Calculated properties

[ωB97X-D3(BJ)] protonolysis reaction SiH(CH3)2(NH2)(g) + NH3(g) → SiH(CH3)(NH2)2(g) + CH4(g): reacting Si-C bond length in reactant 1 = 1.87 Å, MBO(Si–C) for the reacting bond in the first reactant = 1.12, Hirshfeld charge q_Si in reactant 1 = 0.39 e, reacting H-N bond distance in reactant 2 = 1.01 Å, BO_Mayer(H–N) of the reacting bond in reactant 2 = 1.00
[RPBE//r2SCAN+rVV10] amorphous SiO2 surface with an F coverage of 4.1 nm⁻², etch step (*O)2SiF2 + CF3(g) → (*O)SiF2• + *OCF3 (CF3• breaking the Si-O back bond, from the O side; once the site has reacted with 1 HF), Si site with initial d(Si–F) = 1.56, 1.57 Å and d(Si–O) = 1.60, 1.60 Å, 1.45 nm² supercell (remark: not checked against measurements; a structure isn't fully relaxed; one patch of a glass that a learned potential made; one site of one small amorphous model; the surface is metastable, as it has a lower form): reactant adsorption energy before reaction (negative means binding) = 0.27 eV, energy of reaction, separated reactants to product = 1.62 eV